{"compound": "Ga4AlIn3P8", "space_group": "Pm", "method": "DFT (PBE)", "remark": "doubtful: it includes the strain energy of another functional's geometry", "formation energy [eV per atom]": -0.4}
{"compound": "BiSbSeTe2", "space_group": "R3m", "method": "PBEsol+D3", "remark": "doubtful: it includes the strain energy of another functional's geometry", "formation energy [eV per atom]": -0.2}